Relaxed structures from a DFT study of these cases:
- an N vacancy with added H near the interface of h-BN on monolayer WSe2
- an N vacancy near the interface of h-BN on monolayer WSe2

They can include metastable forms and reference structures, such as a clean host or a free molecule. Learned potentials proposed many of the starting structures, and made any amorphous part.

A periodic cell (B84HN83Se32W16, charge +2), relaxed in r2SCAN+rVV10:
216
Lattice="13.1978 0 0 0 11.4296 0 0 0 16.7688" pbc="T T T"
Se 1.263 2.172 1.579
Se 4.567 2.171 1.58
Se 7.864 2.177 1.588
Se 11.164 2.175 1.588
Se 2.914 5.026 1.58
Se 6.218 5.028 1.588
Se 9.513 5.028 1.599
Se 12.808 5.028 1.587
Se 1.265 7.883 1.579
Se 4.566 7.885 1.579
Se 7.869 7.884 1.588
Se 11.159 7.885 1.587
Se 2.914 10.744 1.577
Se 6.215 10.743 1.581
Se 9.512 10.747 1.583
Se 12.81 10.743 1.581
W 2.916 1.219 3.244
W 6.214 1.218 3.248
W 12.816 1.218 3.248
W 1.265 4.075 3.247
W 4.564 4.074 3.248
W 2.916 6.932 3.244
W 12.815 6.935 3.25
W 1.266 9.79 3.244
W 4.563 9.791 3.244
W 7.864 9.792 3.25
W 11.163 9.793 3.249
W 9.514 1.22 3.252
W 7.863 4.077 3.262
W 11.165 4.076 3.261
W 6.214 6.935 3.25
W 9.515 6.934 3.261
Se 1.267 2.17 4.91
Se 4.563 2.168 4.91
Se 7.86 2.167 4.916
Se 11.169 2.164 4.915
Se 2.913 5.028 4.909
Se 6.206 5.031 4.915
Se 9.513 5.029 4.936
Se 12.82 5.031 4.915
Se 1.271 7.887 4.909
Se 4.56 7.889 4.91
Se 7.861 7.89 4.916
Se 11.169 7.892 4.915
Se 2.913 10.744 4.907
Se 6.208 10.742 4.91
Se 9.513 10.744 4.913
Se 12.816 10.742 4.909
B 6.341 3.161 8.348
N 7.805 3.433 8.335
B 8.015 4.766 8.334
N 7.326 5.925 8.336
B 7.787 7.295 8.347
N 9.213 7.517 8.345
N 4.031 0.186 8.364
N 10.632 0.194 8.354
B 0.269 0.727 8.373
B 6.854 0.724 8.372
N 1.675 1.003 8.366
N 8.277 1 8.359
B 4.491 1.541 8.361
B 11.12 1.535 8.351
N 5.913 1.813 8.355
N 12.517 1.824 8.353
B 8.742 2.333 8.35
B 2.148 2.358 8.363
N 3.557 2.635 8.37
N 10.146 2.655 8.357
B 13.014 3.165 8.352
N 1.206 3.455 8.358
B 10.738 3.9 8.369
B 4.014 3.992 8.379
N 5.439 4.268 8.36
N 12.052 4.285 8.357
B 1.683 4.813 8.372
N 3.088 5.087 8.397
H 9.802 5.112 8.388
B 5.866 5.632 8.35
B 12.553 5.639 8.355
N 0.739 5.906 8.357
B 3.548 6.449 8.374
B 10.222 6.577 8.36
N 4.967 6.724 8.36
N 11.587 6.711 8.354
B 1.212 7.272 8.358
N 2.617 7.538 8.36
B 5.435 8.088 8.361
B 12.064 8.108 8.355
N 0.263 8.355 8.365
N 6.859 8.356 8.366
B 3.088 8.9 8.362
B 9.698 8.918 8.352
N 4.503 9.171 8.364
N 11.104 9.17 8.355
B 0.738 9.72 8.379
B 7.329 9.722 8.38
N 2.146 9.985 8.37
N 8.748 9.981 8.365
B 4.972 10.531 8.376
B 11.583 10.537 8.369
N 6.391 10.802 8.398
N 12.988 10.803 8.395
B 2.618 11.343 8.365
B 9.223 11.34 8.358
N 8.273 4.818 11.545
B 4.03 0.192 11.645
B 10.63 0.19 11.626
N 0.26 0.736 11.63
N 6.859 0.736 11.62
B 1.675 1.008 11.643
B 8.272 1.005 11.621
N 4.503 1.552 11.632
N 11.101 1.552 11.604
B 5.915 1.823 11.63
B 12.517 1.823 11.625
N 2.146 2.369 11.633
N 8.745 2.368 11.584
B 3.56 2.641 11.64
B 10.159 2.637 11.596
N 6.388 3.185 11.601
N 12.987 3.185 11.608
B 1.206 3.457 11.633
B 7.8 3.454 11.594
N 4.032 4.002 11.626
N 10.63 4.001 11.552
B 5.444 4.273 11.622
B 12.048 4.273 11.6
N 1.675 4.818 11.624
B 3.09 5.091 11.637
B 9.688 5.09 11.57
N 5.917 5.635 11.601
N 12.516 5.634 11.591
B 0.736 5.907 11.626
B 7.328 5.908 11.594
N 3.56 6.451 11.629
N 10.159 6.45 11.552
B 4.973 6.725 11.63
B 11.576 6.724 11.599
N 1.204 7.267 11.626
N 7.802 7.267 11.585
B 2.618 7.541 11.64
B 9.215 7.542 11.596
N 5.445 8.084 11.622
N 12.044 8.083 11.607
B 0.263 8.357 11.633
B 6.857 8.358 11.622
N 3.089 8.9 11.637
N 9.687 8.899 11.603
B 4.501 9.173 11.641
B 11.102 9.173 11.623
N 0.732 9.716 11.633
N 7.33 9.716 11.619
B 2.146 9.989 11.646
B 8.743 9.988 11.625
N 4.974 10.533 11.634
N 11.572 10.532 11.622
B 6.386 10.805 11.636
B 12.988 10.805 11.639
N 2.617 11.35 11.639
N 9.216 11.349 11.615
N 9.692 5.087 14.841
N 4.036 0.189 14.907
N 10.635 0.189 14.893
B 0.266 0.732 14.892
B 6.864 0.732 14.887
N 1.679 1.004 14.902
N 8.278 1.004 14.887
B 4.507 1.549 14.905
B 11.106 1.549 14.893
N 5.922 1.821 14.9
N 12.521 1.821 14.898
B 2.15 2.365 14.904
B 8.749 2.365 14.886
N 3.564 2.638 14.896
N 10.163 2.638 14.874
B 6.392 3.182 14.896
B 12.992 3.182 14.898
N 1.208 3.455 14.9
N 7.807 3.455 14.882
B 4.035 3.998 14.885
B 10.634 3.998 14.867
N 5.449 4.27 14.886
N 12.048 4.27 14.878
B 1.68 4.815 14.89
B 8.278 4.815 14.872
N 3.093 5.087 14.866
B 5.921 5.631 14.891
B 12.521 5.631 14.889
N 0.737 5.904 14.896
N 7.336 5.904 14.881
B 3.564 6.447 14.891
B 10.164 6.447 14.872
N 4.979 6.719 14.893
N 11.578 6.719 14.88
B 1.208 7.264 14.902
B 7.806 7.265 14.888
N 2.622 7.536 14.906
N 9.221 7.536 14.884
B 5.449 8.081 14.899
B 12.049 8.081 14.893
N 0.264 8.353 14.891
N 6.863 8.353 14.885
B 3.093 8.897 14.91
B 9.692 8.897 14.894
N 4.507 9.17 14.905
N 11.106 9.17 14.893
B 0.736 9.713 14.888
B 7.335 9.714 14.88
N 2.15 9.985 14.901
N 8.749 9.985 14.885
B 4.979 10.53 14.895
B 11.579 10.53 14.887
N 6.393 10.802 14.865
N 12.992 10.802 14.867
B 2.622 11.345 14.907
B 9.221 11.346 14.893

A periodic cell (B84HN83Se32W16), relaxed in r2SCAN+rVV10:
216
Lattice="13.1978 0 0 0 11.4296 0 0 0 16.7688" pbc="T T T"
Se 0.509 2.106 1.567
Se 3.805 2.103 1.572
Se 7.102 2.102 1.566
Se 10.404 2.105 1.569
Se 2.155 4.965 1.569
Se 5.446 4.97 1.567
Se 8.751 4.961 1.565
Se 12.051 4.966 1.565
Se 0.51 7.821 1.567
Se 3.807 7.824 1.572
Se 7.103 7.819 1.57
Se 10.405 7.823 1.561
Se 2.155 10.682 1.573
Se 5.451 10.676 1.573
Se 8.745 10.686 1.564
Se 12.058 10.683 1.563
W 2.155 1.155 3.237
W 5.456 1.152 3.237
W 8.753 1.156 3.234
W 12.057 1.155 3.233
W 0.506 4.012 3.229
W 3.803 4.011 3.235
W 7.096 4.008 3.224
W 10.403 4.011 3.232
W 2.158 6.869 3.236
W 5.455 6.87 3.236
W 8.756 6.867 3.231
W 12.057 6.871 3.228
W 0.505 9.727 3.233
W 3.804 9.727 3.24
W 7.104 9.726 3.236
W 10.403 9.737 3.22
Se 0.505 2.11 4.901
Se 3.805 2.105 4.902
Se 7.105 2.109 4.9
Se 10.405 2.107 4.9
Se 2.152 4.962 4.9
Se 5.452 4.965 4.899
Se 8.738 4.953 4.885
Se 12.058 4.965 4.891
Se 0.505 7.82 4.899
Se 3.806 7.821 4.904
Se 7.108 7.818 4.9
Se 10.409 7.839 4.875
Se 2.15 10.682 4.903
Se 5.455 10.677 4.903
Se 8.755 10.682 4.897
Se 12.05 10.68 4.895
H 10.176 5.843 6.867
B 10.43 6.602 7.75
N 11.802 6.786 8.145
N 9.458 7.575 8.179
B 12.689 5.677 8.304
B 8.071 7.26 8.325
B 12.276 8.129 8.309
B 9.919 8.926 8.326
N 11.33 9.214 8.319
N 4.243 0.206 8.365
N 10.839 0.221 8.387
B 7.059 0.732 8.387
B 0.464 0.78 8.382
N 1.879 1.043 8.366
N 8.473 0.996 8.394
B 4.705 1.571 8.383
B 11.297 1.585 8.415
N 6.125 1.831 8.391
N 12.703 1.871 8.404
B 8.939 2.34 8.437
B 2.33 2.41 8.379
N 3.759 2.668 8.397
B 6.61 3.189 8.416
B 13.118 3.249 8.408
N 8.032 3.446 8.446
N 1.363 3.499 8.382
B 4.252 4.022 8.403
N 5.683 4.282 8.421
N 12.117 4.345 8.427
B 1.872 4.847 8.382
N 3.303 5.106 8.389
B 6.215 5.621 8.409
N 0.923 5.93 8.364
N 7.681 5.864 8.421
B 3.805 6.456 8.38
N 5.241 6.71 8.378
B 1.422 7.286 8.379
N 2.848 7.545 8.383
B 5.687 8.079 8.387
N 7.103 8.342 8.395
N 0.49 8.389 8.403
B 3.312 8.91 8.385
N 4.731 9.17 8.376
B 0.955 9.75 8.399
B 7.554 9.712 8.394
N 2.37 10.01 8.395
N 8.965 9.997 8.412
B 5.187 10.537 8.372
B 11.793 10.571 8.366
N 0.008 10.844 8.383
N 6.601 10.8 8.381
B 2.828 11.375 8.373
B 9.43 11.353 8.4
N 10.336 2.661 8.462
B 10.651 4.062 8.503
B 8.653 4.741 8.495
B 4.247 0.202 11.644
B 10.846 0.202 11.642
N 0.476 0.747 11.643
N 7.075 0.746 11.65
B 1.89 1.019 11.643
N 4.718 1.563 11.648
B 12.731 1.835 11.647
N 2.361 2.38 11.644
B 3.776 2.652 11.647
N 0.005 3.196 11.644
B 1.419 3.468 11.642
N 4.247 4.012 11.648
B 12.26 4.285 11.639
N 1.89 4.829 11.639
B 3.304 5.101 11.643
B 9.903 5.101 11.635
N 6.133 5.645 11.646
N 12.731 5.645 11.625
B 0.947 5.918 11.63
B 7.547 5.917 11.641
N 3.776 6.462 11.641
N 10.375 6.461 11.612
B 5.19 6.734 11.642
B 11.788 6.733 11.612
N 1.419 7.278 11.629
N 8.018 7.277 11.627
B 9.432 7.549 11.614
B 2.833 7.55 11.636
N 5.661 8.094 11.639
N 12.26 8.094 11.61
B 0.476 8.366 11.623
B 7.076 8.366 11.633
N 3.304 8.911 11.638
N 9.903 8.91 11.614
B 4.718 9.183 11.64
B 11.317 9.182 11.616
N 0.948 9.727 11.632
N 7.547 9.727 11.634
B 2.361 9.999 11.638
B 8.961 9.998 11.63
N 5.19 10.543 11.642
N 11.789 10.543 11.63
B 0.005 10.816 11.635
B 6.604 10.815 11.643
N 2.833 11.36 11.642
N 9.432 11.36 11.642
B 8.489 1.018 11.653
N 11.317 1.563 11.652
B 6.132 1.835 11.653
N 8.96 2.379 11.659
B 10.375 2.651 11.657
N 6.604 3.196 11.657
B 8.018 3.468 11.659
N 10.846 4.012 11.65
B 5.661 4.285 11.652
N 8.489 4.828 11.651
N 4.251 0.197 14.912
N 10.85 0.197 14.907
B 0.48 0.742 14.907
B 7.079 0.742 14.911
N 1.895 1.014 14.918
N 8.494 1.014 14.919
B 4.722 1.558 14.899
B 11.321 1.558 14.895
N 6.136 1.83 14.903
N 12.735 1.83 14.899
B 2.366 2.375 14.906
B 8.965 2.375 14.907
N 3.78 2.647 14.884
N 10.379 2.647 14.882
B 0.009 3.19 14.897
B 6.608 3.19 14.902
N 1.423 3.463 14.91
N 8.022 3.463 14.914
B 4.252 4.007 14.89
B 10.851 4.007 14.885
N 5.666 4.278 14.89
N 12.265 4.278 14.883
B 1.895 4.824 14.907
B 8.494 4.824 14.908
N 3.309 5.096 14.902
N 9.908 5.096 14.898
B 6.137 5.639 14.906
B 12.735 5.639 14.899
N 0.951 5.912 14.904
N 7.55 5.912 14.908
B 3.78 6.456 14.908
B 10.379 6.456 14.899
N 5.194 6.729 14.917
N 11.793 6.729 14.906
B 1.422 7.273 14.89
B 8.021 7.273 14.89
N 2.836 7.545 14.896
N 9.435 7.545 14.889
B 5.666 8.089 14.903
B 12.264 8.089 14.894
N 0.48 8.362 14.873
N 7.079 8.362 14.878
B 3.308 8.905 14.897
B 9.907 8.905 14.889
N 4.722 9.178 14.91
N 11.321 9.178 14.9
B 0.952 9.722 14.882
B 7.551 9.722 14.885
N 2.366 9.993 14.885
N 8.965 9.993 14.882
B 5.194 10.538 14.91
B 11.793 10.538 14.902
N 0.01 10.811 14.897
N 6.609 10.811 14.903
B 2.837 11.354 14.906
B 9.436 11.354 14.904

A periodic cell (B84HN83Se32W16, charge +2), relaxed in r2SCAN+rVV10:
216
Lattice="13.1978 0 0 0 11.4296 0 0 0 16.7688" pbc="T T T"
Se 1.491 2.592 1.577
Se 4.793 2.596 1.583
Se 8.089 2.596 1.592
Se 11.382 2.595 1.585
Se 6.44 5.448 1.59
Se 13.029 5.446 1.581
Se 3.141 5.453 1.58
Se 9.732 5.453 1.594
Se 1.488 8.308 1.575
Se 4.796 8.306 1.582
Se 8.09 8.307 1.589
Se 11.383 8.306 1.585
Se 3.138 11.163 1.577
Se 6.439 11.171 1.586
Se 9.732 11.166 1.587
Se 13.032 11.169 1.578
W 3.141 1.639 3.242
W 13.039 1.643 3.244
W 1.49 4.497 3.242
W 3.14 7.358 3.242
W 13.039 7.355 3.243
W 1.487 10.213 3.24
W 4.788 10.213 3.245
W 11.387 10.214 3.247
W 6.439 1.644 3.253
W 9.736 1.64 3.256
W 4.788 4.5 3.251
W 8.086 4.498 3.263
W 11.384 4.497 3.254
W 6.441 7.354 3.254
W 9.738 7.357 3.258
W 8.086 10.213 3.253
Se 1.493 2.592 4.904
Se 4.784 2.593 4.912
Se 8.085 2.591 4.927
Se 11.39 2.59 4.913
Se 13.039 5.45 4.906
Se 3.135 5.457 4.905
Se 6.433 5.451 4.924
Se 9.738 5.45 4.929
Se 1.491 8.31 4.904
Se 4.786 8.309 4.91
Se 8.086 8.311 4.92
Se 11.396 8.31 4.911
Se 3.134 11.163 4.905
Se 6.433 11.168 4.913
Se 9.735 11.161 4.915
Se 13.039 11.169 4.906
N 3.985 0.066 8.341
B 0.21 0.614 8.34
N 1.62 0.885 8.325
B 4.449 1.423 8.317
N 5.869 1.694 8.334
N 12.457 1.714 8.336
B 2.098 2.24 8.321
N 3.508 2.513 8.32
B 12.961 3.054 8.316
N 1.158 3.337 8.335
B 3.972 3.871 8.338
N 12.011 4.17 8.296
B 1.637 4.694 8.33
N 3.041 4.965 8.344
B 12.509 5.526 8.287
N 0.698 5.791 8.318
B 3.51 6.326 8.314
B 10.18 6.409 8.344
N 4.927 6.596 8.329
N 11.546 6.602 8.293
B 1.168 7.156 8.311
N 2.575 7.419 8.311
B 12.015 7.99 8.32
N 0.217 8.241 8.324
B 3.045 8.781 8.327
B 0.688 9.605 8.339
N 2.099 9.868 8.33
B 2.57 11.227 8.328
N 10.575 0.089 8.388
B 6.808 0.605 8.375
N 8.224 0.899 8.412
B 11.05 1.443 8.374
N 10.081 2.575 8.434
B 10.671 3.84 8.355
N 5.387 4.143 8.403
H 9.864 5.014 8.363
B 5.841 5.505 8.446
N 9.164 7.362 8.429
B 5.394 7.958 8.368
N 6.819 8.211 8.412
B 9.641 8.776 8.375
N 4.459 9.047 8.362
N 11.048 9.051 8.362
B 7.283 9.582 8.379
N 8.7 9.857 8.373
B 4.927 10.407 8.361
B 11.522 10.423 8.372
N 6.346 10.672 8.382
N 12.932 10.687 8.371
B 9.165 11.232 8.376
B 8.662 2.259 8.55
B 6.312 3.047 8.451
B 7.73 7.116 8.547
N 7.715 3.325 8.773
N 7.25 5.771 8.765
B 7.837 4.618 9.374
N 8.185 4.688 10.956
B 9.657 4.973 11.315
B 7.717 3.284 11.418
N 10.556 3.882 11.443
B 7.229 5.82 11.415
N 10.087 6.32 11.442
B 10.095 2.51 11.537
B 9.149 7.421 11.538
B 10.561 0.065 11.644
N 0.19 0.614 11.63
B 1.607 0.885 11.644
N 11.03 1.432 11.602
B 12.45 1.701 11.617
N 2.078 2.247 11.639
N 8.676 2.248 11.554
N 6.326 3.064 11.583
N 12.916 3.064 11.599
B 1.138 3.335 11.629
N 3.968 3.879 11.642
B 5.37 4.148 11.604
B 11.985 4.152 11.556
N 1.608 4.696 11.624
B 3.021 4.969 11.647
N 5.856 5.51 11.578
N 12.447 5.511 11.561
B 0.67 5.785 11.615
B 4.901 6.606 11.649
B 11.514 6.6 11.557
N 1.136 7.144 11.624
N 7.735 7.138 11.551
B 2.55 7.419 11.649
N 11.974 7.957 11.603
B 0.195 8.233 11.629
N 3.02 8.777 11.649
N 9.617 8.77 11.61
B 11.035 9.049 11.625
N 0.662 9.593 11.634
B 2.077 9.867 11.648
N 11.502 10.408 11.635
B 12.919 10.682 11.639
N 2.549 11.227 11.646
B 3.961 0.068 11.666
N 6.792 0.612 11.665
B 8.201 0.875 11.653
N 4.436 1.43 11.664
B 5.845 1.693 11.659
B 3.491 2.516 11.654
N 3.495 6.328 11.651
N 5.378 7.959 11.655
B 6.784 8.237 11.65
B 4.431 9.051 11.666
N 7.263 9.589 11.671
B 8.674 9.863 11.662
N 4.906 10.409 11.667
B 6.316 10.678 11.68
N 9.146 11.224 11.662
N 10.088 2.515 14.849
N 7.731 3.332 14.833
B 10.56 3.875 14.84
B 8.203 4.692 14.828
N 9.617 4.963 14.795
N 7.261 5.781 14.834
B 10.089 6.325 14.841
N 3.962 0.066 14.9
N 10.561 0.066 14.872
B 0.191 0.608 14.896
B 6.789 0.609 14.895
N 1.604 0.881 14.911
N 8.204 0.882 14.886
B 4.432 1.426 14.908
B 11.033 1.426 14.877
N 5.847 1.698 14.896
N 12.446 1.698 14.884
B 2.075 2.242 14.903
B 8.674 2.242 14.864
N 3.489 2.514 14.902
B 6.317 3.058 14.879
B 12.917 3.058 14.879
N 1.132 3.332 14.873
B 3.959 3.875 14.891
N 5.375 4.147 14.88
N 11.973 4.147 14.856
B 1.604 4.691 14.873
N 3.018 4.963 14.868
B 5.846 5.508 14.877
B 12.446 5.508 14.866
N 0.662 5.78 14.866
B 3.489 6.323 14.896
N 4.904 6.596 14.892
N 11.502 6.596 14.856
B 1.133 7.141 14.896
B 7.732 7.142 14.866
N 2.547 7.412 14.907
N 9.146 7.413 14.855
B 5.374 7.958 14.898
B 11.974 7.958 14.877
N 0.189 8.229 14.892
N 6.789 8.229 14.885
B 3.018 8.774 14.915
B 9.618 8.775 14.881
N 4.432 9.046 14.895
N 11.031 9.047 14.865
B 0.662 9.59 14.901
B 7.26 9.59 14.895
N 2.075 9.862 14.918
N 8.675 9.862 14.895
B 4.904 10.407 14.896
B 11.504 10.407 14.874
N 6.318 10.678 14.88
N 12.917 10.678 14.872
B 2.547 11.223 14.918
B 9.147 11.223 14.893

A periodic cell (B84HN83Se32W16, charge +1, net moment 1 μB), relaxed in r2SCAN+rVV10:
216
Lattice="13.1978 0 0 0 11.4296 0 0 0 16.7688" pbc="T T T"
Se 0.434 2.129 1.561
Se 3.73 2.125 1.57
Se 7.028 2.128 1.562
Se 10.328 2.129 1.567
Se 2.082 4.989 1.564
Se 5.372 4.992 1.562
Se 8.677 4.985 1.563
Se 11.976 4.99 1.562
Se 0.434 7.844 1.56
Se 3.733 7.846 1.57
Se 7.028 7.844 1.568
Se 10.329 7.846 1.56
Se 2.079 10.704 1.569
Se 5.377 10.701 1.57
Se 8.671 10.71 1.562
Se 11.984 10.707 1.558
W 2.077 1.178 3.236
W 5.385 1.176 3.236
W 8.677 1.181 3.234
W 11.981 1.178 3.232
W 0.436 4.032 3.226
W 3.73 4.035 3.234
W 7.019 4.034 3.225
W 10.328 4.035 3.234
W 2.079 6.894 3.235
W 5.383 6.891 3.236
W 8.68 6.888 3.232
W 11.985 6.896 3.228
W 0.43 9.746 3.232
W 7.027 9.75 3.236
W 3.729 9.751 3.239
W 10.332 9.764 3.219
Se 0.431 2.134 4.903
Se 3.73 2.128 4.902
Se 7.03 2.135 4.903
Se 10.33 2.128 4.903
Se 2.078 4.986 4.9
Se 5.377 4.987 4.903
Se 8.666 4.979 4.892
Se 11.986 4.988 4.891
Se 0.43 7.843 4.904
Se 3.731 7.843 4.904
Se 7.031 7.843 4.904
Se 10.334 7.862 4.877
Se 2.074 10.704 4.904
Se 5.379 10.702 4.906
Se 8.681 10.705 4.899
Se 11.977 10.704 4.898
H 10.189 5.84 6.85
B 10.444 6.586 7.755
N 11.819 6.773 8.135
N 9.475 7.564 8.177
B 12.71 5.667 8.297
B 8.086 7.253 8.324
B 12.293 8.119 8.302
B 9.937 8.916 8.32
N 11.348 9.204 8.308
N 4.262 0.198 8.36
N 10.857 0.212 8.381
B 7.079 0.724 8.384
B 0.483 0.77 8.378
N 1.898 1.033 8.358
N 8.493 0.989 8.388
B 4.724 1.562 8.381
B 11.317 1.576 8.414
N 6.144 1.823 8.387
N 12.722 1.861 8.399
B 8.959 2.332 8.434
B 2.35 2.4 8.375
N 3.778 2.659 8.39
B 6.628 3.181 8.413
B 13.14 3.238 8.403
N 8.051 3.439 8.438
N 1.383 3.49 8.373
B 4.27 4.013 8.398
N 5.7 4.274 8.411
N 12.14 4.334 8.415
B 1.891 4.838 8.377
N 3.321 5.097 8.379
B 6.23 5.613 8.405
N 0.942 5.921 8.355
N 7.695 5.857 8.413
B 3.822 6.448 8.376
N 5.258 6.702 8.37
B 1.441 7.277 8.375
N 2.866 7.537 8.377
B 5.704 8.071 8.384
N 7.12 8.334 8.388
N 0.507 8.378 8.392
B 3.33 8.901 8.381
N 4.749 9.162 8.37
B 0.973 9.74 8.391
B 7.572 9.704 8.389
N 2.388 10 8.385
N 8.984 9.988 8.401
B 5.205 10.528 8.369
B 11.811 10.561 8.361
N 0.026 10.834 8.372
N 6.62 10.792 8.373
B 9.449 11.345 8.396
B 2.847 11.366 8.369
N 10.356 2.654 8.456
B 10.68 4.051 8.494
B 8.663 4.737 8.487
B 4.27 0.198 11.643
B 10.869 0.198 11.64
N 0.499 0.743 11.64
N 7.098 0.742 11.648
B 1.913 1.015 11.641
N 4.741 1.559 11.647
N 11.34 1.559 11.649
B 12.755 1.831 11.645
N 2.385 2.376 11.643
B 3.799 2.648 11.646
N 0.028 3.192 11.641
B 1.442 3.464 11.64
N 4.27 4.008 11.646
N 10.869 4.008 11.645
B 12.283 4.281 11.636
N 1.913 4.825 11.636
N 8.512 4.824 11.648
B 3.327 5.097 11.641
B 9.927 5.097 11.632
N 6.156 5.641 11.645
N 12.754 5.641 11.622
B 0.97 5.914 11.627
B 7.57 5.914 11.639
N 3.799 6.458 11.639
N 10.398 6.457 11.61
B 5.213 6.73 11.641
B 11.811 6.729 11.61
N 1.442 7.274 11.626
N 8.041 7.273 11.625
B 2.856 7.546 11.634
B 9.456 7.545 11.612
N 5.684 8.09 11.637
N 12.283 8.09 11.608
B 0.499 8.362 11.62
B 7.099 8.362 11.632
N 3.327 8.907 11.636
N 9.927 8.906 11.612
B 4.741 9.179 11.639
B 11.34 9.178 11.614
N 0.971 9.723 11.629
N 7.57 9.723 11.633
B 2.385 9.995 11.636
B 8.984 9.994 11.628
N 5.213 10.539 11.641
N 11.812 10.539 11.628
B 0.028 10.812 11.633
B 6.627 10.811 11.642
N 2.856 11.356 11.64
N 9.455 11.356 11.64
B 8.512 1.014 11.651
B 6.155 1.831 11.652
N 8.984 2.375 11.656
B 10.398 2.647 11.654
N 6.627 3.192 11.655
B 8.041 3.464 11.656
B 5.684 4.28 11.651
N 4.277 0.195 14.915
N 10.876 0.195 14.911
B 0.507 0.739 14.908
B 7.106 0.739 14.913
N 1.921 1.011 14.923
N 8.52 1.011 14.925
B 4.749 1.556 14.898
B 11.348 1.556 14.894
N 6.162 1.827 14.905
N 12.761 1.827 14.899
B 2.393 2.372 14.907
B 8.992 2.372 14.908
N 3.807 2.645 14.889
N 10.405 2.645 14.887
B 0.035 3.188 14.897
B 6.634 3.188 14.903
N 1.45 3.461 14.915
N 8.049 3.46 14.918
B 4.278 4.005 14.894
B 10.877 4.005 14.889
N 5.692 4.276 14.898
N 12.291 4.276 14.89
B 1.921 4.821 14.907
B 8.52 4.821 14.909
N 3.336 5.093 14.91
N 9.935 5.093 14.905
B 6.163 5.637 14.909
B 12.762 5.637 14.9
N 0.978 5.91 14.907
N 7.577 5.91 14.912
B 3.806 6.454 14.909
B 10.405 6.454 14.9
N 5.221 6.726 14.923
N 11.819 6.726 14.911
B 1.449 7.271 14.889
B 8.048 7.271 14.89
N 2.863 7.542 14.898
N 9.462 7.542 14.89
B 5.692 8.087 14.905
B 12.291 8.087 14.894
N 0.507 8.36 14.877
N 7.106 8.36 14.883
B 3.335 8.903 14.898
B 9.934 8.903 14.89
N 4.749 9.175 14.915
N 11.348 9.175 14.904
B 0.979 9.719 14.886
B 7.578 9.719 14.889
N 2.393 9.991 14.892
N 8.992 9.991 14.889
B 5.221 10.536 14.911
B 11.82 10.536 14.903
N 0.036 10.808 14.904
N 6.635 10.808 14.911
B 2.864 11.352 14.908
B 9.463 11.352 14.906
